First-principles data

| compound | case | theory | remark | result |
|---|---|---|---|---|
| AlMe2Cl adsorbate on Si(100)-(2×1) with every dimer atom carrying one Br | non-dissociative adsorption, θ = 0.85 nm⁻² | rev-vdW-DF2//r2SCAN+rVV10 | not checked against measurements; at best metastable, as a reacted form is lower in r2SCAN+rVV10 | adsorption energy relative to ½ [AlMe2Cl]2 0.24 eV |
| AlMe3 adsorbed on GaN(10-10), with one OH on each top Ga and one H on each top N | non-dissociative adsorption, θ = 1.01 nm⁻² | HSE06-D3//r2SCAN+rVV10 | not checked against measurements | adsorption energy with respect to half a free trimethylaluminum dimer -1.03 eV |
| AlMe3 adsorbed on bare amorphous InGaZnO4 | non-dissociative adsorption, θ = 0.86 nm⁻² | ωB97M-V//r2SCAN+rVV10 | not checked against measurements; one small patch, and a learned potential made the glass; at best metastable, as a reacted form is lower in r2SCAN+rVV10 | adsorption energy with respect to half a free trimethylaluminum dimer -1.95 eV |
| S adatom on the mixed Ni/Si-terminated NiSi(111) surface | axes b < a < c, 1.3 S atoms/nm², most stable site | rev-vdW-DF2 | this method missed its lab check on pure metals | adsorption energy of S relative to H$_2$S(g) − H$_2$(g) (negative = exothermic) -1.38 eV |
| one HF molecule on free-standing monolayer h-BN with a triangular nine-atom hole (six B and three N) whose 9 rim atoms each carry one H | - | rev-vdW-DF2 on r2SCAN+rVV10 geometries | r2SCAN+rVV10 missed its lab check on the few such cases measured | adsorption energy (in its physisorption well on the way in, negative if bound) -0.520 eV; energy in the potential well inside the pore with respect to the isolated gas species -0.52 eV; adsorption energy (in its physisorption well on the way out, negative if bound) -0.410 eV |
| Cl adsorbed on Cu(111) | lowest-energy site at a coverage of 2.0 Cl/nm² | rev-vdW-DF2 | this method missed its lab check on pure metals | adsorption energy (Cl taken from gaseous HCl minus ½ H2, negative if exothermic) -1.15 eV |
| one H2S molecule on free-standing graphene with a six-atom hole (one ring) whose 6 rim atoms are replaced by N | - | rev-vdW-DF2 on r2SCAN+rVV10 geometries | r2SCAN+rVV10 missed its lab check on the few such cases measured; the molecule can also react with the sheet | adsorption energy (in its physisorption well on the way in, negative if bound) -0.460 eV; adsorption energy (in its physisorption well on the way out, negative if bound) -0.400 eV |
| AlCl₃(ads) on β-Si₃N₄(0001), surface termination 6.0 NH₂/nm² + 6.0 NH/nm² | coverage 0.67 per nm², intact | HSE06-D3//r2SCAN+rVV10 | not checked against measurements | adsorption energy with respect to 1/2 Al$_2$Cl$_6$(g) -1.84 eV |
| atomic Si on the ferromagnetic Co(0001) surface | lowest-energy site at a coverage of 2.1 Si/nm² | rev-vdW-DF2 | this method missed its lab check on pure metals | adsorption energy (Si taken from solid Si, negative if exothermic) -0.35 eV |
| AlMe3 adsorbed on hydroxylated bixbyite Y2O3(111), with 3.1 bridging OH per nm² | non-dissociative adsorption, θ = 0.52 nm⁻² | RPBE-D3//r2SCAN+rVV10 | not checked against measurements | adsorption energy with respect to half a free trimethylaluminum dimer -1.93 eV |
| AlMe3 adsorbed on bare rutile TiO2(110) | non-dissociative adsorption, θ = 0.87 nm⁻² | HSE06-D3//r2SCAN+rVV10 | not checked against measurements; partly dissociated, with a bond stretched by over 18%; depends on the slab's thickness; at best metastable, as a reacted form is lower in r2SCAN+rVV10 | adsorption energy with respect to half a free trimethylaluminum dimer -1.21 eV |
| single HCl molecule on pristine free-standing 2D SiO$_2$ (hexagonal bilayer) | - | HSE06-D3(BJ) on r2SCAN+rVV10 geometries | r2SCAN+rVV10 missed its lab check on the few such cases measured | adsorption energy at the physisorption minimum (negative for binding) -0.192 eV; energy in the potential well inside the pore with respect to the isolated gas species 0.104 eV |